First-principles data

At the r2SCAN+rVV10 level, a surface O atom (bonded to 2 H and Al; donating an H bond to O; 0.1 Å below the adsorbate-free surface's top heavy atom) beside reacted MeSO3H (split into CH3O3S (on Al) and H (on O)) on a-Al$_2$O$_3$ with OH coverage of 7.2 nm⁻² (adsorbed at an areal density of 0.90/nm²) (remark: one small patch, and a learned potential made the glass; the surface is metastable, as it has a lower form; other products may be lower) shows a shortest bond length O-H of 0.96 Å, a longest bond length O-H of 1.02 Å, a bond length O-Al of 1.90 Å and a hydrogen-bond length from H to its acceptor (donated to O) of 1.56 Å. At the r2SCAN+rVV10 level, the ligand transfer O* + Htfac → O-H* + tfac* (tfac = trifluoroacetylacetonate), which hands tfac to a top Mo atom (originally bonded to 6 O) on bare α-MoO3(010) (1.29 nm² cell) (remark: the slab may be too thin) shows a zero-point correction to the activation barrier (from the adsorbed state) of -0.05 eV, a zero-point correction to the transition-state energy (relative to the separated reactants) of -0.04 eV, a zero-point correction to the adsorption energy before reaction of 0.01 eV and a zero-point correction to the reaction energy (from the separated reactants to the product) of -0.01 eV. At the r2SCAN+rVV10 level, monolayer SnTe in the SnS structure (fixed-cell homogeneous polarization reversal path at a biaxial strain of -1%) (remark: not checked against measurements) shows a switching barrier of 5.53 meV per 4-atom cell. According to LAK on r2SCAN geometries, an O atom (neighbours Ga at 1.87 Å (which has 4 O), In at 2.04 Å (4 O), In at 2.20 Å (4 O); 2.53 Å from the defect) at an O vacancy (charge 0; the missing O was bonded to 3 In; nearest metals In at 1.8 Å, In at 2.0 Å, In at 2.0 Å, Ga at 3.2 Å and In at 3.6 Å) in amorphous In-Ga-O with In:Ga = 1:1 (remark: such values missed their lab check; a learned potential made the glass) has a quadrupole coupling C_Q of ¹⁷O of 5.35 MHz and a field-gradient asymmetry η of 0.09. According to PBE0-D3(BJ) on r2SCAN+rVV10 geometries, one HF molecule in hydrogenated amorphous silicon nitride (a-SiN:H, 20 at.% H, Si$_{44}$N$_{62}$H$_{26}$ supercell) (remark: not checked against measurements; the glass is a bond-switching model; for the intact gas, which may also react with the glass) has a solution energy at the lowest site (from the free gas, negative if bound, median over 5 cells) of -0.69 eV. According to r2SCAN+rVV10, SiH(NMe2)3 adsorbed on a free monolayer of MoS2, with one top S in 16 missing (coverage 0.72 per nm², intact) (remark: the gap nearly closes, so it's sensitive to the cell and method) has a shortest nonbonded distance from adsorbate H to surface S of 2.80 Å. At the ωB97X-D3(BJ) level, gaseous GaCl3(NCMe)⁺ (doublet, cation of: (acetonitrile)trichlorogallium) shows a shortest Ga-Cl distance (center to ligand) of 2.078 Å, a longest Ga-Cl distance (center to ligand) of 2.217 Å, a Ga-N distance of 1.961 Å, a smallest Cl-Ga-Cl angle of 74 degrees, a largest Cl-Ga-Cl angle of 127 degrees and a smallest Cl-Ga-N angle of 106 degrees. At the scalar-relativistic Hartree-Fock level, a free pair of neutral krypton and barium atoms (lowest-energy spin-unrestricted solution found) (remark: unlike r2SCAN's) shows a net number of unpaired spins (1.1 Å apart) of 2, a net number of unpaired spins (1.2 Å apart) of 4, a net number of unpaired spins (1.3 Å apart) of 4 and a net number of unpaired spins (1.6 Å apart) of 0.00.